Calculated properties

Stillinger-Weber (force field) predicts that Cd2Hg3STe4 [Cm, #8] (under uniaxial strain of -1.6% in the [010] direction) has a min. optical phonon freq. at Γ (imag. as negative) of 37.46 1/cm.

PBEsol gives Ti5ZnAl4 intermetallic [P4/mmm, #123] a min. optical phonon freq. at Γ (imag. as negative) of 81.01 1/cm, a phonon resistivity ρ_ph perpendicular to c at T = 300 K of 21.53 uOhm cm, a 300 K lattice-scattering resistivity along c of 52.89 uOhm cm, an electron-phonon mass enhancement parameter λ of 0.447 and an electron mean free path λ (300 K) of 4.222 nm.

PBEsol predicts that Ti2MoVN4 [P3m1] has a v_t (polycrystal) of 5.579 km s⁻¹ and a θ_D from the mean sound velocity of 873.9 K.

HSE06 gives the zirconium tantalum silicide ZrTa2Si2 [P4/mbm, #127] (remark: without LO-TO splitting) a highest optical phonon frequency at Γ of 466 1/cm.

PBEsol gives the rubidium rhodium fluoride RbRhF6 [R-3m, #166] a cell volume per atom of 16 Å^3/atom.

HSE06 gives Ag3PdNi [P2/m] (at 16 GPa) a density of states within about 0.2 eV of the Fermi energy of 0.251 states/eV per atom.

PBEsol gives NaCa2InBr6 [R3] a theoretical energy gap of 3.2 eV.

PBEsol gives the magnesium mercury oxide Mg2HgO3 [Pmmm, #47] a density of states within about 0.4 eV of the Fermi energy of 0.091 states/eV per atom.

rMS-RPBEl gives AsTeBr [P63mc, #186] a hole effective mass m_h* harmonically averaged over directions of 0.584 mₑ.

PBEsol predicts that the tantalum niobium copper silicide TaNbCu2Si4 [P4mm, #99] has a min. optical phonon freq. at Γ (imag. as negative) of 121.8 1/cm, a phonon resistivity ρ_ph perpendicular to c at T = 300 K of 29.09 uOhm cm, a 300 K lattice-scattering resistivity along c of 27.37 uOhm cm, an electron-phonon mass enhancement parameter λ of 0.144 and an electron mean free path λ (300 K) of 16.68 nm.

r2SCAN predicts that In3GaP3Sb [R3m] (-3% uniaxial strain along [1-100]) (remark: without LO-TO splitting) has a highest optical phonon frequency at Γ of 356 1/cm.

HSE06 gives Ti3Rh intermetallic [Pm-3m, #221] (remark: without LO-TO splitting) a highest optical phonon frequency at Γ of 313 1/cm.

LDA predicts that the magnesium copper silver antimonide Mg4CuAg3Sb4 [P-43m, #215] has a formation energy of -0.3 eV atom⁻¹.

HSE06+D3 predicts that GaBrI2 [P-1] (at 8 GPa) (remark: without LO-TO splitting) has a highest optical phonon frequency at Γ of 305 1/cm.

r2SCAN predicts that PdNi2AgSn2 intermetallic [Cmmm, #65] (under biaxial strain of +0.8% in the (100) plane) (remark: without LO-TO splitting) has a highest optical phonon frequency at Γ of 238 1/cm.

Stillinger-Weber (force field) gives Zn4Hg2Se4TeS [Cm, #8] a B_0 of 69 GPa.